Simulation summary

| formula | space group | theory | remark | result |
|---|---|---|---|---|
| BaO<sub>2</sub>(001) on top of hexagonal Si<sub>3</sub>N<sub>4</sub>(10-10) | - | r²SCAN+rVV10 | - | work of separation 1.89 J/m2; minimum atom–atom distance between film and substrate 1.57 Å; interface dipole -2.31 eV |
| TiC(100) on top of MgO(100) | - | r²SCAN+rVV10 | this method failed a lab check: work of separation | work of separation 2.31 J/m2 |
| LaNbO<sub>4</sub>(010) on top of Ta<sub>3</sub>N<sub>5</sub>(110) | - | r²SCAN+rVV10 | - | work of separation 1.42 J/m2; minimum atom–atom distance between film and substrate 2.06 Å; interface dipole -1.02 eV |
| cubic CdS(100) on top of Ba<sub>4</sub>Sb<sub>2</sub>O(001) | - | r²SCAN+rVV10 | - | work of separation 0.961 J/m2; minimum atom–atom distance between film and substrate 2.71 Å; interface dipole 0.660 eV |
| R-3 BaSnF6(10-10)/Fd-3m Si(100) stack | - | r²SCAN+rVV10 | - | work of separation 0.462 J/m2; minimum atom–atom distance between film and substrate 1.78 Å; interface dipole -0.982 eV |
| Nb<sub>6</sub>FeAl | Pm-3, #200 | r²SCAN+rVV10 | - | total magnetic moment per atom 0.00 μB/atom |
| ZnGa<sub>2</sub>Te<sub>4</sub>(100)/AlP(100) | - | r²SCAN+rVV10 with HSE06 band edges | - | valence band offset (ZnGa<sub>2</sub>Te<sub>4</sub> relative to AlP) 1.32 eV; conduction band offset (ZnGa<sub>2</sub>Te<sub>4</sub> relative to AlP) 0.597 eV |
| Dy(0001)/RuAs<sub>2</sub>(001) contact | - | r²SCAN+rVV10 with HSE06 band edges | this method failed a lab check: a barrier's change between two metals on one substrate; 4f levels left out | E<sub>c</sub> − E<sub>F</sub> at the interface 0.543 eV; E<sub>F</sub> − E<sub>v</sub> at the interface 0.455 eV |
| Pt(110)/NdRhO<sub>3</sub>(100) contact | - | r²SCAN+rVV10 with HSE06 band edges | this method failed a lab check: a barrier's change between two metals on one substrate; 4f levels left out | E<sub>c</sub> − E<sub>F</sub> at the interface 1.22 eV; E<sub>F</sub> − E<sub>v</sub> at the interface 1.04 eV |
| Nb<sub>3</sub>Se<sub>4</sub>(10-10) on top of SiC<sub>2</sub>N<sub>4</sub>(100) | - | r²SCAN+rVV10 | - | minimum atom–atom distance between film and substrate 2.16 Å; interface dipole -2.70 eV |
| P6422 TaSi2(0001) on P-1 In4Sn3O12(001) | - | r²SCAN+rVV10 | - | minimum atom–atom distance between film and substrate 1.70 Å; interface dipole -0.765 eV |
| Li<sub>2</sub>O(111) on top of Ge(100) | - | r²SCAN+rVV10 | - | work of separation 0.525 J/m2; minimum atom–atom distance between film and substrate 1.85 Å; interface dipole -2.15 eV |
| CdO(100) on top of SnO<sub>2</sub>(100), coincidence cell 2 | - | r²SCAN+rVV10 | - | work of separation 0.705 J/m2; minimum atom–atom distance between film and substrate 2.05 Å; interface dipole -2.21 eV |
| PbFI/In2Se3-tet van der Waals heterostructure | - | HSE06 with r²SCAN's spin-orbit shift | - | calculated bandgap of In<sub>2</sub>Se<sub>3</sub>-tet 1.50 eV; calculated bandgap of PbFI 2.77 eV |
| Pb(110) on top of FeAl<sub>3</sub>Si<sub>2</sub>(001), coincidence cell 4 | - | r²SCAN+rVV10 | - | work of separation 1.53 J/m2; minimum atom–atom distance between film and substrate 2.79 Å; Φ(Pb) − Φ(FeAl<sub>3</sub>Si<sub>2</sub>) -0.795 eV |
| Pm-3m NiAl(110) on I-42d AgAlS2(103), fit 2 | - | r²SCAN+rVV10 | - | minimum atom–atom distance between film and substrate 2.24 Å; interface dipole -1.01 eV |
| InTaO<sub>4</sub>(010) (wolframite type)–Ir(001) interface | - | r²SCAN+rVV10 with HSE06 band edges | - | E<sub>c</sub> − E<sub>F</sub> at the interface 2.00 eV |
| CsH(100) on top of MgO(100) | - | r²SCAN+rVV10 | - | work of separation 0.297 J/m2; minimum atom–atom distance between film and substrate 2.23 Å; interface dipole -1.36 eV |
| GaP<sub>0.0625</sub>As<sub>0.9375</sub>/In<sub>0.4375</sub>Al<sub>0.5625</sub>As<sub>0.0625</sub>P<sub>0.9375</sub> on GaAs(001) | - | HSE06 + SOC | - | conduction band offset (In0.4375Al0.5625As0.0625P0.9375 relative to GaP0.0625As0.9375) 0.0809 eV; valence band offset (GaP0.0625As0.9375 relative to In0.4375Al0.5625As0.0625P0.9375) 0.712 eV; calculated bandgap of GaP0.0625As0.9375 1.35 eV; calculated bandgap of In<sub>0.4375</sub>Al<sub>0.5625</sub>As<sub>0.0625</sub>P<sub>0.9375</sub> 2.15 eV |
| Hf<sub>5</sub>Si<sub>3</sub> deposited on Si(110) | - | r2SCAN | - | interfacial energy γ 1.04 J/m2 |
| GeS on CdI2 | - | r²SCAN+rVV10 with HSE06 band edges | - | conduction band offset (GeS relative to CdI<sub>2</sub>) 0.464 eV |
| Ti<sub>5</sub>Si<sub>4</sub>(100) on top of RbErS<sub>2</sub>(0001) | - | r²SCAN+rVV10 | - | minimum atom–atom distance between film and substrate 3.51 Å; interface dipole 2.52 eV |
| Al(110) on top of AlInAs<sub>2</sub>(100) [zincblende (110)], coincidence cell 3 | - | r²SCAN+rVV10 | - | minimum atom–atom distance between film and substrate 2.45 Å; interface dipole -0.457 eV |
| Na(100) on top of In(110), coincidence cell 2 | - | r²SCAN+rVV10 | - | work of separation 0.866 J/m2; minimum atom–atom distance between film and substrate 3.09 Å; Φ(Na) − Φ(In) -1.42 eV |